Simulation summary

When an O atom (neighbours In at 2.08 Å (which has 4 O), In at 2.09 Å (5 O), In at 2.21 Å (6 O); 2.28 Å from the defect) at an O vacancy (charge +2; the missing O was bonded to 4 In; nearest metals In at 2.3 Å, In at 2.3 Å, In at 2.6 Å, In at 2.6 Å and In at 3.3 Å) in amorphous In-Ga-Zn-O (In:Ga:Zn = 4:2:3) (convolved with a 1 eV broadening function, energies calibrated on the observed peak of ZnO) is calculated with r2SCAN with half a core hole (remark: not checked against measurements; a learned potential made the glass), the peak cross-section of the O K-edge absorption (1st of 2 peaks) is 1.20 Mb and the peak cross-section of the O K-edge absorption (2nd of 2 peaks) is 0.65 Mb.

We ran LAK with a full core hole on r2SCAN geometries on an O atom (of a hydroxyl; neighbours Zn at 1.94 Å (which has 4 O), Zn at 1.97 Å (4 O), Zn at 2.09 Å (4 O); H at 1.015 Å; 1.02 Å from the defect) at interstitial H (charge +1; as a hydroxyl; nearest metals Zn at 2.4 Å, Zn at 2.5 Å, Zn at 2.5 Å, Zn at 2.5 Å and In at 2.6 Å) in amorphous In-Zn-O with In:Zn = 1:3 (convolved with a 1 eV broadening function, energies calibrated on the observed peak of ZnO) (remark: not checked against measurements; a learned potential made the glass) and found that its peak cross-section of the O K-edge absorption (1st of 4 peaks) is 1.28 Mb, its peak cross-section of the O K-edge absorption (2nd of 4 peaks) is 1.09 Mb, its peak cross-section of the O K-edge absorption (3rd of 4 peaks) is 0.87 Mb and its peak cross-section of the O K-edge absorption (4th of 4 peaks) is 0.50 Mb.

When the mean spectrum of 8 random O atoms in amorphous In-Ga-Zn-O (In:Ga:Zn = 10:1:1) (quenched structure 4, no defects, broadening of 1 eV, energy axis shifted so the ZnO peak matches experiment) is calculated with r2SCAN with half a core hole (remark: not checked against measurements; a learned potential made the glass), the peak cross-section of the O K-edge absorption (1st of 2 peaks) is 1.01 Mb and the peak cross-section of the O K-edge absorption (2nd of 2 peaks) is 0.81 Mb.

We ran r2SCAN with half a core hole on an O atom (neighbours Ga at 1.84 Å (which has 4 O), Zn at 1.88 Å (3 O), In at 2.15 Å (5 O); 2.98 Å from the defect) at an O vacancy (charge +2; the missing O was bonded to 1 In, 1 Ga and 1 Zn; nearest metals In at 2.2 Å, Zn at 2.2 Å, Ga at 2.8 Å, Zn at 3.1 Å and In at 3.5 Å) in a-InGaZnO4 at a low density of 5.24 g/cm³ (convolved with a 1 eV broadening function, energies calibrated on the observed peak of ZnO) (remark: not checked against measurements; a learned potential made the glass; includes a lasting rearrangement of the glass) and found that its peak cross-section of the O K-edge absorption (1st of 3 peaks) is 1.10 Mb, its peak cross-section of the O K-edge absorption (2nd of 3 peaks) is 0.92 Mb and its peak cross-section of the O K-edge absorption (3rd of 3 peaks) is 0.60 Mb.